Simulation summary

Calculations on Rb3InO3 in P21/c with DFT (r2SCAN) yield a ΔEf of -1.52 eV per atom.

Calculations on SrY4O6 in Cmcm with DFT (r2SCAN) yield a ΔEf of -3.36 eV per atom.

With DFT (r2SCAN), we obtain for MnCoP in Pnma a ΔEf of -0.64 eV per atom.

Calculations on Hf2Be2Ga in P4/mbm with DFT (r2SCAN) yield a ΔEf of -0.40 eV per atom.

Calculations on Np2Ru3Ge in R-3m with DFT (r2SCAN) yield a ΔEf of -0.48 eV per atom.

With DFT (r2SCAN), we obtain for Zr3Ta2Ga3 in P63/mcm a ΔEf of -0.54 eV per atom.

With DFT (r2SCAN), we obtain for Zr2GaO in P63/mmc a ΔEf of -1.56 eV per atom.

With HSEsol, we obtain for Ca7NiSc16Se32 in C2/m a ΔEf of -1.97 eV per atom.

With hybrid DFT (HSE06), we obtain for Zr4O5N2 in I4cm a ΔEf of -3.00 eV per atom.

With DFT-PBEsol, we obtain for V5Sb4 in I4/m a ΔEf of -0.17 eV per atom.

With DFT (r2SCAN), we obtain for Sc4Te4Se in I4/m a ΔEf of -1.49 eV per atom.

Calculations on Ba3Ti2O6 in I4/mmm with DFT (r2SCAN) yield a ΔEf of -3.09 eV per atom.

Calculations on Lu4SiS3 in I4/mmm with r2SCAN+rVV10 yield a ΔEf of -1.89 eV per atom.

With DFT (r2SCAN), we obtain for Ba2SrTeO6 in C2/m a ΔEf of -2.56 eV per atom.

With hybrid DFT (HSE06), we obtain for Sr16MnCr7Sb8O48 in I4/m a ΔEf of -2.38 eV per atom.

Calculations on GeNb16V15O80 in Cm with DFT (r2SCAN) yield a ΔEf of -2.67 eV per atom.

With r2SCAN+rVV10, we obtain for Ba3PtO4 in I4/mmm a ΔEf of -2.35 eV per atom.

With DFT (r2SCAN), we obtain for K2CuSb in Cmcm a ΔEf of -0.41 eV per atom.

With r2SCAN+rVV10, we obtain for CsGaS3 in P21/c a ΔEf of -1.01 eV per atom.

With r2SCANh, we obtain for PbZn7In16O32 in P-43m a ΔEf of -1.74 eV per atom.

With DFT (r2SCAN), we obtain for AgCuHgGeTe4 in I-4 a ΔEf of -0.14 eV per atom.

Calculations on SrHfSb2 in R-3m with DFT (r2SCAN) yield a ΔEf of -0.93 eV per atom.

Calculations on Li2HgSnSe4 in Pc with r2SCAN+rVV10 yield a ΔEf of -0.79 eV per atom.

With r2SCAN+rVV10, we obtain for Pb27RhTi2O33 in P1 a ΔEf of -1.41 eV per atom.